r²SCAN+rVV10 predicts that Sn2AsTe (No. 166) has a formation energy of -0.16 eV/atom.